According to HSE03, Y3Sb2S (space group P-3m1) has a computed band-gap energy of 0.00 eV.
At the r2SCAN+rVV10+SOC level, Ag1 Au1 (space group P3̄m1, trigonal) shows a computed band-gap energy of 0.00 eV.
According to r2SCAN+rVV10, the Ge1 Mg1 O6 Y2 (112̄0) surface (space group R3̄, rhombohedral) (10.8 Å thick film) has a computed band-gap energy of 3.97 eV.
At the MS2 level, Ag1 Ga1 O8 Se2 (space group C2/m, monoclinic) shows a computed band-gap energy of 1.36 eV.
According to HSE06 hybrid DFT, the (100) surface of CaMgCu (space group P4/nmm) (4.2 Å film) has a computed band-gap energy of 0.00 eV.
At the HISS+SOC level, a film with its surfaces parallel to the (110) planes of As1 Ca2 P1 Sn2 (thickness: approx. 12 Å) shows a computed band-gap energy of 0.00 eV.
According to r2SCAN meta-GGA, the Co8 Fe1 (100) surface (space group I4/mmm, tetragonal) (14.8 Å thick film) has a computed band-gap energy of 0.00 eV.
According to HSE06 hybrid DFT, Ga5Ge (space group Cmmm) has a computed band-gap energy of 0.00 eV.
At the PBEsol+DMFT level, a (001) film of CoNi2 (about 12 Å thick ({111} on the underlying cubic axes)) shows a computed band-gap energy of 0.00 eV.
At the HSE06 hybrid DFT level, the Cd1 Pb2 Se3 (101̄0) surface (space group P3̄m1, trigonal) (10.9 Å thick film) shows a computed band-gap energy of 1.37 eV.
At the r2SCAN meta-GGA level, the Au1 C2 Rb1 (110) surface (space group P4/mmm, tetragonal) (12.6 Å thick film) shows a computed band-gap energy of 2.20 eV.
At the HSE06 hybrid DFT level, orthorhombic BaVS₃ (remark: doubtful) shows a computed band-gap energy of 0.31 eV.